{"formula": "W_3/m-WO3(001) (clean surface)", "case": "lowest flat-lying form", "xc": "r2SCAN+rVV10", "remark": "may include a change of the surface itself; an atom lies within the surface; the flat form may be barely stable, or a saddle; the flat form isn't level", "shortest W-W distance in the cluster [angstrom]": 2.42, "shortest bond length to surface O [angstrom]": 1.90, "Bader net charge on the supported cluster (positive = electron-deficient) [e]": 4.17, "cluster net spin magnetic moment from Hirshfeld analysis [Bohr magnetons]": 0.3, "cluster/support interaction energy with the isolated cluster kept at its adsorbed geometry (positive for attraction) [eV]": 11.79}
{"formula": "zinc-blende GaAs", "case": "Ta_i center, net spin 2 μB at charge +1 and 1 μB at charge 0", "xc": "r2SCAN", "remark": "one charge would lose its carrier to a band; such values missed their lab check", "full width at half maximum of the emission band at 0 K for hole capture at charge 0 [eV]": 0.12}
{"formula": "sphalerite-type CdTe", "case": "Sb_Cd center, net spin 0 μB at charge +1 and 1 μB at charge 0", "xc": "r2SCAN", "remark": "one vibration describes it poorly; from an extrapolated curve; such values missed their lab check", "S_HR in charge state 0, from the geometry of charge state +1": 110}
{"formula": "alpha-quartz SiO2", "sg": "P3221", "case": "(Zr_Si + O_i) complex, charge -1, spin 1/2, about C1 symmetry, nucleus: Si with 5 O at 1.66 to 1.79 Å, 1.79 Å from the atom with the most spin", "xc": "DD-PBE0 on HSE06 geometries", "remark": "the isotropic part lacks core polarization", "Fermi-contact hyperfine coupling a for silicon-29 [MHz]": 51.0, "anisotropic HF interaction constant b for ²⁹Si (defined by A∥ = a + 2b) [MHz]": -1.47}
{"formula": "aqueous conversion of [TiO(C3H3O4)(H2O)3]⁺ (distorted octahedral, singlet, ligand bound by 2 carboxyl O, protonated at carboxyl O) to [Ti(C3H2O4)(OH)(H2O)3]⁺ (octahedral, singlet, ligand bound by 2 carboxyl O)", "case": "balanced by liquid water; ligand, in any protonation state: malonate", "xc": "ωB97M-V/SMD//B3LYP-D4 with no outer waters", "remark": "not checked against measurements", "standard ΔG at 25 °C [kJ/mol]": 8.9}
{"formula": "T-phase (P42/nmc) Hf0.5Zr0.5O2 (110) film with 2 layers of metal ions and vacuum on both sides", "case": "indexed on a 3.6 × 3.6 × 5.2 Å cell, Hf and Zr in alternate planes, in-plane lattice relaxed, with areas as cut, bare", "xc": "one-shot HSE06 on r2SCAN+rVV10 orbitals and geometries", "remark": "not checked against measurements; the film left that phase as it relaxed, and what it became depends on the search; the k-mesh can miss a band edge", "energy from the valence band maximum to the vacuum level (average of both surfaces) [eV]": 9.44, "χ (mean of both faces) [eV]": 2.85, "computed band gap (counting any surface states) [eV]": 6.58}
{"formula": "amorphous In-Ga-Zn oxide (In:Ga:Zn = 2:1:2)", "case": "O atom (neighbours Ga at 1.89 Å (which has 4 O), Ga at 1.90 Å (5 O), In at 2.33 Å (6 O), In at 2.48 Å (6 O)), defect-free, quenched sample 7, 1 eV broadening, energy scale calibrated to ZnO's measured peak", "xc": "r2SCAN with half a core hole", "remark": "such values missed their lab check; a learned potential made the glass", "onset energy of the oxygen K-edge NEXAFS spectrum at the 0.25 Mb level [eV]": 532.40, "O K-edge XAS intensity-weighted average energy (IWAE, 528–548 eV) [eV]": 538.61, "oxygen K-edge absorption peak energy (1st of 2 peaks) [eV]": 534.8, "E_peak (O K-edge XAS, 2nd of 2 peaks) [eV]": 538.1}
{"formula": "pristine Mo(110)", "case": "N atom (bonded to 2 C and Hf) of intact adsorbed Hf(NEt2)4, coverage 0.65 per nm²", "xc": "RPBE ΔSCF on r2SCAN+rVV10 geometries", "remark": "not checked against measurements; the hole is probably overscreened in this small cell; a charge-transfer final state, so the main line may lie higher", "core-level N 1s binding-energy shift (relative to N bonded to 2 C and Hf in gaseous Hf(NEt2)4, after adding the adsorbate-free surface's work function) [eV]": -0.05}
{"formula": "silicon vacancy close to the interface between a SiO2 overlayer and 4H-SiC(1-100)", "case": "0.2 Å into the 4H-SiC from interface 2, at a site bonded to 3 C + 1 O, Fermi level at the VBM of 4H-SiC, against Si", "xc": "HISS", "remark": "one site in one model; not checked against measurements", "formation energy of the defect with charge q = -2 [eV]": 13.63, "formation energy of the defect with charge q = -3 [eV]": 17.24, "formation energy of the defect with charge q = -4 [eV]": 21.46}
{"formula": "the first transition state in the aqueous cleavage of the Si-N bond of Si(NH2)2(OH)-N(SiH3)2 (a cluster model of silicon nitride) by HF with H3PO4", "case": "3 further explicit waters, etchant at 1 mol/L, its parts already together, associative path; at this point: Si-O forms", "xc": "B3LYP-D4/C-PCM", "internuclear distance of the scissile Si–N bond to the leaving group [angstrom]": 1.718, "unsigned wavenumber of the imaginary mode [cm-1]": 70, "length of the forming Si–O bond [angstrom]": 2.362, "entering group–reaction centre–leaving group angle [deg]": 86}
{"formula": "O2(ad) → 2 O(ad) on the hfac-precovered Ir(111) surface, 1.9 hfac per nm²", "case": "1.61 nm² cell, hfac: hexafluoroacetylacetonate", "xc": "r2SCAN+rVV10//rev-vdW-DF2", "remark": "not checked against measurements", "surface reaction energy ΔE, each adsorbate in its own cell [eV]": -2.48}
{"formula": "NiSi", "sg": "Pnma", "case": "Pt_Ni–N_Ni pair (with N off-center), MnP type structure, 96-site supercell, 3.56 Å apart, on lattice sites 3.85 Å apart, sharing 1 host neighbour, N beside 3 Si and 1 Ni", "xc": "PBEsol on rescaled r2SCAN geometries", "remark": "not checked against measurements; may include binding to the vacancy beside N", "binding energy (positive for attraction) [eV]": 0.046}
{"formula": "amorphous In-Ga-Zn oxide (In:Ga:Zn = 3:2:1)", "case": "O atom (bonded to 1 In, 1 Ga and 2 Zn; to 1 Ga and 2 Zn without the defect; 2.70 Å from the defect) at an O vacancy holding one H (charge +1; as H on metal; the missing O was bonded to 2 In, 1 Ga and 1 Zn; nearest metals In at 2.0 Å, In at 2.1 Å, Ga at 2.7 Å, Zn at 2.9 Å and Zn at 3.0 Å)", "xc": "LAK on r2SCAN geometries", "remark": "such values missed their lab check; a learned potential made the glass", "¹⁷O QCC (C_Q) [MHz]": -2.91}
{"formula": "amorphous 2:3:1 indium-gallium-zinc oxide", "case": "H atom (neighbours In at 1.81 Å (which has 5 O), In at 2.23 Å (5 O); nearest O at 2.49 and 2.60 Å) at an O vacancy with one H 2.1 Å away (charge -1; as H on metal; the missing O was bonded to 1 In and 2 Ga; the metals nearest to the vacant site are Ga at 1.6 Å, Ga at 1.6 Å, In at 2.3 Å, Ga at 3.5 Å and Ga at 3.8 Å)", "xc": "r2SCAN", "remark": "such values missed their lab check, which had only other elements; a learned potential made the glass; metals trap two of the electrons, and in HSE06 such forms are almost never as stable as charge +1", "C_Q (e²qQ/h) of ²H [MHz]": 0.041, "quadrupolar asymmetry": 0.42}
{"formula": "bixbyite In2O3", "sg": "Ia-3", "case": "(N_O + Ti_In) complex, in its lowest form at each charge", "xc": "DD-r2SCAN", "remark": "not checked against measurements", "minimum principal component of the elastic dipole tensor for q = 0 (positive = expansive) [eV]": -7.6, "median of the three elastic dipole tensor eigenvalues for the defect with charge 0 (positive when the crystal tends to expand) [eV]": -7.0, "largest principal value of the elastic dipole tensor in charge state 0 (positive for lattice expansion) [eV]": -6.6}
{"formula": "amorphous 2:1:1 indium-gallium-zinc oxide", "case": "O atom (bonded to 4 In; 3.13 Å from the defect) at an O vacancy holding one H (charge -1; as H on metal; the missing O was bonded to 1 In, 1 Ga and 1 Zn; nearest metals Zn at 1.5 Å, Ga at 1.8 Å, In at 2.0 Å, Ga at 2.7 Å and Zn at 3.5 Å)", "xc": "LAK on r2SCAN geometries", "remark": "such values missed their lab check; a learned potential made the glass; the structure isn't a minimum in HSE06; it may ionize in a larger cell; metals trap two of the electrons, and in HSE06 such forms are almost never as stable as charge +1", "¹⁷O QCC (C_Q) [MHz]": 2.52}